DFT results

We ran r²SCAN on Ga4Au3AgCa2 [#115] and found that its Bader partial charge averaged over Ca sites is 1.46 e, its Bader partial charge averaged over Ag sites is -0.39 e, its Bader partial charge averaged over Au sites is -1.22 e and its Bader partial charge averaged over Ga sites is 0.29 e.